surface reaction Si(CH$_3$)(OC(CH$_3$)(CHC(CH$_3$)(O)))(ads) → SiOC(CH$_3$)(CHC(CH$_3$)(O))(ads) + CH$_3$(ads) on Mo(110) by RPBE//rev-vdW-DF2 (remark: not checked against measurements) → reaction energy at infinite separation of the adsorbed species 0.61 eV
Al_i in a-Si:H ([H] = 10 at.%), charge +1, mean over cells by r2SCAN (remark: a learned potential made the glass) → M$_{tot}$ (initial state of migration) 0 μB, nearest-neighbour distance of Al in the initial state of migration 2.22 angstrom, strain energy of the glass in the initial state of migration 0.91 eV
one Mo atom on free-standing monolayer 1H-MoS2 with a 21.8° tilt boundary of pentagons and heptagons, with Mo-Mo bonds, where it lands, in a periodic sheet of 120 atoms by HSE06+rVV10 on r²SCAN+rVV10 geometries (remark: the cell has a second, opposite boundary) → top filled electronic level, measured from the vacuum level on the side where the atom sits -5.72 eV, lowest unoccupied molecular orbital (LUMO) energy with respect to the vacuum on the atom's side of the sheet -5.00 eV
2×1 reconstruction of the clean Si(001) surface, reaction SiH2Br2(g) → SiH2Br* + Br* (dissociative adsorption; the two halves go to the two atoms of one dimer) at whichever two nearby dimer atoms give the lowest path (bare Si and bare Si), 2.36 nm² cell by transition-state theory on r²SCAN+rVV10 (remark: this method missed its lab check on barriers) → lg(k/s⁻¹), adsorbed state → TS, at 800 °C 11.9, lg(k/s⁻¹), adsorbed state → TS, at 1000 °C 11.9
aluminum nitride, Zr$_{\mathrm{Al}}$ defect, in its lowest form at each charge by HSE06 (remark: not checked against measurements) → thermodynamic transition level ε(+1/0) relative to the valence band maximum at a hydrostatic volumetric strain of -1.5% 4.601 eV, thermodynamic transition level ε(+1/0) relative to the valence band maximum at a hydrostatic volumetric strain of +1.5% 4.557 eV, (+1/0) charge transition level above the VBM at -2% biaxial strain in the (001) plane 4.861 eV, (+1/0) charge transition level above the VBM at +2% biaxial strain in the (001) plane 4.315 eV, Fermi level above E$_V$ at which the stable charge state changes between +1 and 0, for the lowest-energy defect orientation at -1% strain under uniaxial stress along [100] 4.613 eV, Fermi level above E$_V$ at which the stable charge state changes between +1 and 0, for the lowest-energy defect orientation at +1% strain under uniaxial stress along [100] 4.507 eV
(2×1) structure of the clean Si$_{0.75}$Ge$_{0.25}$(001) surface, reaction AsH3(g) → AsH2* + H* (dissociative adsorption) at the two atoms of one dimer (bare Si and bare Si), 2.41 nm² cell by r²SCAN+rVV10 (remark: this method missed its lab check on barriers; one random arrangement of the alloy) → barrier height referenced to the adsorbed state 0.61 eV, saddle-point energy relative to the separated reactants -0.38 eV, activation energy for the back reaction 2.09 eV
Se_ad on the S-terminated surface of free-standing monolayer MoSSe (Janus 2H) by HSE06 (remark: such values missed their lab check) → donor level (+1/0) above E$_v$ -0.11 eV, donor level (+1/0) below E$_c$ 2.21 eV, (+1/0) charge transition level relative to the vacuum level -6.18 eV
o-hafnium oxide (Pca2$_1$, orthorhombic), (C$_{\mathrm{O}}$–Mg$_{\mathrm{Hf}}$) defect complex, in its lowest form at each charge by HSE06 (remark: the supercell may bias an open shell's anisotropy; not checked against measurements) → hydrostatic strain-induced shift in formation energy for charge state q = +1 at ΔV/V = -1.5%, with E$_F$ at the valence band maximum 27 meV, hydrostatic strain-induced shift in formation energy for charge state q = +1 at ΔV/V = +1.5%, with E$_F$ at the valence band maximum -42 meV, formation enthalpy change of the defect in charge state +1 with -2% equibiaxial strain in the (001) plane, Fermi energy at the valence-band edge 37 meV, formation enthalpy change of the defect in charge state +1 with +2% equibiaxial strain in the (001) plane, Fermi energy at the valence-band edge -129 meV, formation energy change ΔE$_{form}$ at the VBM for defect charge +1 (uniaxial stress ∥ [100], -1% strain) -32 meV, formation energy change ΔE$_{form}$ at the VBM for defect charge +1 (uniaxial stress ∥ [100], +1% strain) 26 meV